Computed values

With DFT-r2SCAN, we obtain for MgTi2FeIr2Al2 (P-4m2, #115) a ⟨V_Bader⟩(Mg) of 5.2 Å3, a ⟨V_Bader⟩(Ti) of 9.8 Å3, a ⟨V_Bader⟩(Fe) of 14.2 Å3, a ⟨V_Bader⟩(Ir) of 30.6 Å3 and a ⟨V_Bader⟩(Al) of 7.4 Å3.
With DFT-r2SCAN, we obtain for AgGaAl (I4mm) a R(450 nm) of 84 %, a R(550 nm) of 81 %, a R(633 nm) of 80 % and a R(650 nm) of 80 %.